{"compound": "H/Si(001)-(2×1), H-covered everywhere but the reaction site", "system": "reaction SiH2Cl2(g) → SiH2Cl* + Cl* (dissociative adsorption; SiH2Cl goes to the C atom and Cl to the Si atom) at the two atoms of one dimer (bare Si and bare C), 2.36 nm² surface cell", "method": "transition-state theory on r2SCAN+rVV10", "remark": "this method missed its lab check on barriers", "log10 of the rate constant in s⁻¹ from the adsorbed state at 800 °C": 11.6, "log10 of the rate constant in s⁻¹ from the adsorbed state at 1000 °C": 11.7}
{"compound": "a-InGaZnO₄ (low density, 5.24 g/cc)", "system": "O atom (bonded to 2 Ga and 1 Zn; 2.50 Å from the defect) at interstitial H (charge -1; as H on metal; nearest metals Ga at 1.6 Å, Zn at 1.8 Å, Ga at 3.0 Å, Zn at 3.2 Å and Ga at 3.3 Å)", "method": "HSE06 on r2SCAN geometries", "remark": "such values missed their lab check; a learned potential made the glass; usually not the lowest form at this charge", "¹⁷O C_Q [MHz]": 4.74}
{"compound": "rhombohedral perovskite BiAlO₃", "method": "PBEsol", "remark": "this method missed its lab check", "computed E_gap [eV]": 2.83}
{"compound": "reaction Mo(PF₃)₆(g) + 4 SiH₃Cl(g) → MoSi₂(s) + 6 PF₃(g) + 2 SiCl₂(g) + 6 H₂(g)", "method": "rev-vdW-DF2", "remark": "this method missed its lab check, putting depositions too far uphill", "ZPE-uncorrected reaction energy (electronic energies only) [eV]": 3.87, "reaction free energy ΔG(T = 200 °C, p_i = 1 bar for each gas) [eV]": -2.92, "reaction free energy ΔG(T = 300 °C, p_i = 1 bar for each gas) [eV]": -4.18, "reaction free energy ΔG(T = 400 °C, p_i = 1 bar for each gas) [eV]": -5.44}
{"compound": "Be–La pair (neutral atoms, isolated)", "system": "lowest electronic state found, head-on collision, vs. center-of-mass energy", "method": "scalar-relativistic CCSD(T)", "remark": "not checked against measurements", "r_min(E = 3000 eV) [Å]": 0.2391}
{"compound": "clean TiN(100) surface", "system": "reaction MoF6 → MoF6* (between the inhibitors) at a full inhibitor layer of butanal (bound by butanal → C4H7O* + ½ H2; 5.6 per nm²), less one molecule per cell,, 10 Pa gas pressure, 1.78 nm² cell", "method": "transition-state theory on rev-vdW-DF2//r2SCAN+rVV10", "remark": "not checked against measurements; a lower path may exist; from a constrained structure, not a true saddle; the top may be a constrained point on the way into the layer; with estimated vibrations", "Arrhenius activation energy referenced to the adsorbed state at 400 °C [eV]": 1.92, "log10(k/s⁻¹) from the adsorbed state at 400 °C": 0.2, "log10 of the reverse rate constant in s⁻¹ at 400 °C": 1.1, "log10 of the reaction probability per surface collision at 400 °C": 0.0}
{"compound": "hydroxylated monoclinic ZrO₂ (-111) surface with a bridging OH density of 4.5 nm⁻²", "system": "reaction O-H* + MoCl5 → O-MoCl4* + HCl at a full inhibitor layer of aniline (bound by aniline + OH* → C6H6N* + H2O; 2.3 per nm²), less one molecule per cell,, 10 Pa gas pressure, 1.33 nm² cell", "method": "transition-state theory on HSE06-D3(BJ)//r2SCAN+rVV10", "remark": "not checked against measurements; its electronic state is in doubt; with estimated vibrations", "log₁₀ of the net reaction rate per surface site (s⁻¹) at 250 °C, side reactions ignored": 4.1, "log₁₀ of the net reaction rate per surface site (s⁻¹) at 400 °C, side reactions ignored": 4.1, "log₁₀ of the net reaction rate per surface site (s⁻¹) at 550 °C, side reactions ignored": 4.0}
{"compound": "Lu/Nb co-doped orthorhombic Pbcn HfO₂ with 3.12% Lu and 3.12% Nb on the cation sites", "system": "σ = 0, single SQS configuration, Hf₃₀LuNbO₆₄", "method": "HSE06 on r2SCAN+rVV10 geometries", "remark": "not checked against measurements", "computed E_gap (counting any defect levels) [eV]": 5.21}